Calculated properties

| compound | space group | system | method | ρ₀λ product along a (constant mean free path approximation) [×10⁻¹⁶ Ω m²] | c-axis ρ₀λ figure of merit in the constant-mean-free-path approximation [×10⁻¹⁶ Ω m²] | ratio λ/⟨σ⟩ of mean free path to direction-averaged conductivity (constant λ) [×10⁻¹⁶ Ω m²] |
|---|---|---|---|---|---|---|
| Li8Pb3 | R-3m | r2SCAN structure | r²SCAN+SOC | 20.2 | 50.5 | 25.2 |
| tetragonal Lu2CoGa8 | P4/mmm | crystal structure from r2SCAN | DFT (PBEsol) | 10.7 | 27.5 | 13.4 |